Compound & Symmetry & Theory & Remark & ΔHf [eV/atom] \\
\hline
Pt3Ag5 & R-3m & r2SCAN & - & -0.05 \\
Au3Ag & Cmmm & r2SCAN+D3(BJ)-ATM+SOC & - & -0.05 \\
Li3Rh6SiGe2 & Immm & TM & doubtful: the cell isn't fully relaxed & -0.75 \\
AgBi3O6 & P2/m & PBEsol & - & -0.96 \\
La6P2SeS3 & C2 & PET-OMAD-S (machine-learned potential) & - & -1.88 \\
Li2HgSe2 & I4/mmm & LDA & doubtful: it includes the strain energy of another functional's geometry & -0.71 \\
InGaAl2SbAs3 & Cm & WC & doubtful: it includes the strain energy of another functional's geometry & -0.11 \\
Au2ZnSnTe4 & I-4 & PBEsol & - & -0.12 \\
K2TlAsBr6 & R3 & PBEsol & - & -1.16 \\
Mg5Pt3 & Cmmm & PET-OMat-S (machine-learned potential) & - & -0.68 \\
TaNbCS2 & C2/m & HSE06+D3(BJ) & - & -1.13 \\
Al2LaZn3 & P6/mmm & HSE06 & doubtful: it includes the strain energy of another functional's geometry & -0.29 \\
Mo3TiC4 & Cmmm & r2SCAN & - & -0.25 \\
Rb2KWS4 & I-42m & HSE06 & - & -0.98 \\
Ga6As5Sb & Pmm2 & r2SCAN & - & -0.40 \\
Ni5Al4Si & P4/mmm & optB88-vdW & - & -0.59 \\